First-principles data

HSE06 ΔSCF on r2SCAN geometries gives boron-site beryllium complexed with the hydrogen interstitial in cubic BAs (charge 0, atom: Be with 1 H at 1.40 Å and 4 As at 2.10 to 2.44 Å, part of the defect) (remark: such values missed their lab check, which had only other elements; one k-point can split like atoms by about 0.3 eV) a core-level Be 1s binding-energy shift (relative to Be on B's site at charge -1) of 1.26 eV.

r2SCAN ΔSCF predicts that Be on Al's site next to Sc on Al's site in wurtzite AlN (space group P63mc) (charge -1, atom: Be with 4 N at 1.78 to 1.92 Å, part of the defect) (remark: such values missed their lab check, which had only other elements) has a core-level Be 1s binding-energy shift (relative to Be on Al's site at charge -1) of 0.00 eV.

r2SCAN ΔSCF gives boron-site beryllium complexed with nitrogen-site oxygen in cubic BN (charge 0, atom: Be with 3 N at 1.63 Å and 1 O at 1.70 Å, part of the defect) (remark: such values missed their lab check, which had only other elements) a core-level Be 1s binding-energy shift (relative to Be on B's site at charge -1) of 1.57 eV.